DFT results

Task: estimate the HSE06 result for a substitutional P impurity at the Ge site (PGe) (site 1 of 5) in Sn₅Ge₅Si₂ (space group P3m1) (1 in 15).
Answer: theoretical gap between filled and empty levels 0.000 eV

Task: estimate the PBEsol result for Ta₂W₅ (space group R3̄m).
Answer: lowest optical phonon at the zone centre (negative if imaginary) 135.7 cm⁻¹

Task: estimate the PBEsol+D3 result for the (010) surface of CsClF2 (space group C2/m) (12.1 Å film).
Answer: ionization potential 5.98 eV

Task: estimate the PBEsol result for a (110)-oriented film of Ca₃Mg₂Al (about 11 Å thick, with La for the outermost Ca).
Answer: density of states within about 0.2 eV of the Fermi level 0.956 states/eV per atom